- the second transition state in the aqueous cleavage of the Hf-O bond of HfF3-OHf(OH)3 (a cluster model of HfO2) by HF2⁻, 3 further explicit waters, etchant at 1 mol/L, a path on which the metal first binds the new group; at this point: Hf-F forms and H transfer: B3LYP-D4/C-PCM Hf–O(leaving group) distance 2.156 Å, magnitude of the imaginary frequency ν‡ 151 cm⁻¹, length of the forming Hf–F bond 2.881 Å, angle between the incoming and leaving groups at the reaction center 64 deg
- the transition state of the gas-phase reaction Hf(CH3CH(CH3)O)4 + SiH3NHSiH3 → Hf(CH3CH(CH3)O)3(N(SiH3)2) + CH3CH(CH3)OH, singlet path; second reactant: a molecular model of an imide bridge; surface modeled: silicon nitride: ωB97X-D3(BJ) breaking hafnium–oxygen bond distance 2.17 Å, MBO of the breaking Hf–O bond 0.53, breaking hydrogen–nitrogen bond distance 1.37 Å, MBO of the breaking H–N bond 0.35, length of the forming Hf–N bond 2.32 Å, Hf–N Mayer bond order (forming bond) 0.46
- first transition state in the aqueous cleavage of the Hf-O bond of Hf(OSiH3)2(OH)-OSiH3 (a cluster model of a silicate of Hf) by H3PO4, 3 further explicit waters, etchant at 1 mol/L, a path on which the metal first binds the new group; at this point: Hf-O forms: B3LYP-D4/C-PCM Hf–O(leaving group) distance 1.989 Å, magnitude of the imaginary frequency ν‡ 90 cm⁻¹, length of the forming Hf–O bond 2.906 Å, angle between the incoming and leaving groups at the reaction center 158 deg
- gas-phase proton-transfer reaction Hf(CH3O)4 + HI → Hf(CH3O)3I + CH3OH: ωB97X-D3(BJ) bond length r(Hf–O) (reactant 1, reacting bond) 1.93 Å, Mayer bond order of the reacting Hf-O bond in the first reactant 0.98, Hf partial charge in the first reactant (Hirshfeld scheme) 0.88 e, r(H-I) for the reacting bond of reactant 2 1.61 Å, H-I Mayer BO (reacting bond, reactant 2) 0.99